Calculations on TaN [P-62m] with PBEsol+SOC yield an unscreened plasma frequency of 3.2 eV, a Fermi velocity v$_F$ (rms) of 0.70 ×10⁶ m/s, an Allen–Dynes logarithmically averaged phonon energy of 29 meV, a root-mean-square phonon energy ħω_2 weighted by electron–phonon coupling of 43 meV, a λ⟨ω²⟩ of 220 meV² and a phonon energy at which the cumulative electron-phonon coupling λ(ω) reaches half its total of 23 meV. With r²SCAN, we obtain for AgZn$_2$GaS$_4$ [#121] a maximum squared thickness-shear coupling factor of 0.9 %, a highest e$_{31}$,f under substrate clamping of 0.17 C/m2 and a highest figure of merit for piezoelectric energy harvesting of 0.4 GPa.